Simulation summary

Crystal & System & Theory & Remark & Result \\
\hline
InGaZnO$_4$ (amorphous, quench rate = 3 K/ps) & In atom (neighbours O at 2.07, 2.10, 2.11, 2.16 and 2.17 Å; nearest metal Zn at 3.01 Å; 4.92 Å from the defect) at an O vacancy (charge +1; the missing O was bonded to 2 In and 1 Ga; nearest metals Ga at 1.7 Å, In at 1.9 Å, In at 2.4 Å, Zn at 3.2 Å and Zn at 3.3 Å) & LAK on r²SCAN geometries & a learned potential made the glass; this form is never the stable one in HSE06 & atomic s spin population ρ$_s$ in the PAW sphere 0.001 electrons; α minus β p-electron population in the atom's PAW sphere 0.003 electrons; net spin of d character in the atom's projector augmented-wave sphere 0.002 electrons \\
amorphous gallium-zinc oxide (1:1 Ga:Zn) & Ga atom (neighbours O at 1.82, 1.83, 1.83 and 1.88 Å; nearest metal Ga at 3.03 Å; 2.47 Å from the defect) at interstitial H (charge 0; as H on metal; nearest metals Zn at 1.8 Å, Zn at 1.9 Å, Ga at 2.5 Å, Ga at 3.2 Å and Zn at 3.5 Å) & HSE06 on r²SCAN geometries & a learned potential made the glass; the structure isn't a minimum in HSE06; this form is never the stable one in HSE06 & atomic s spin population ρ$_s$ in the PAW sphere -0.002 electrons; α minus β p-electron population in the atom's PAW sphere -0.004 electrons; net spin of d character in the atom's projector augmented-wave sphere -0.001 electrons \\
amorphous oxide with a metal composition of In:Ga:Zn = 1:2:1 & In atom (neighbours O at 2.05, 2.15, 2.16, 2.17, 2.31 and 2.42 Å; nearest metal Zn at 3.13 Å; 4.06 Å from the defect) at an O vacancy (charge +1; the missing O was bonded to 3 Ga; nearest metals Ga at 1.8 Å, Ga at 1.8 Å, Ga at 2.4 Å, Ga at 3.3 Å and Zn at 3.4 Å) & DFT-r2SCAN & a learned potential made the glass; this form is never the stable one in HSE06 & atomic s spin population ρ$_s$ in the PAW sphere 0.001 electrons; α minus β p-electron population in the atom's PAW sphere 0.000 electrons; net spin of d character in the atom's projector augmented-wave sphere 0.001 electrons \\
amorphous oxide with a metal composition of In:Ga:Zn = 1:1:2 & O atom (neighbours Zn at 1.90 Å (which has 4 O), Zn at 1.94 Å (4 O), Zn at 2.06 Å (4 O), In at 2.28 Å (4 O); 3.19 Å from the defect) at an O vacancy holding one H (charge 0; as H on metal; the missing O was bonded to 1 In and 2 Zn; nearest metals In at 1.6 Å, Zn at 2.2 Å, Zn at 2.4 Å, Zn at 3.1 Å and Ga at 3.4 Å) & DFT-r2SCAN & a learned potential made the glass; it may ionize in a larger cell; this form is never the stable one in HSE06 & atomic s spin population ρ$_s$ in the PAW sphere 0.007 electrons; α minus β p-electron population in the atom's PAW sphere 0.078 electrons \\